Calculated properties

RbBrF6 (R-3m) (+1.5% (10-10) biaxial strain) was studied in TM, where its volume equals 16.0 Å3/atom.
Within HSE06+D3, ordered Sr0.5Ca0.5I0.25Br1.75 (Cm) is found to have a volume of 37.4 Å3/atom.